| Compound | Symmetry | Functional | Energy relative to the P43212 phase [meV per atom] |
|---|---|---|---|
| Ge (germanium) | - | GFN1-xTB (tight binding) | -149.9 |
| stishovite (silica) | P4₂/mnm | non-SCC DFTB (tight binding) | 162.4 |